## C10H6Cl2N2S2 (P-1)
DFT-r2SCAN results
remark: doubtful
hole eff. mass (directional harmonic avg.): 7.619 m0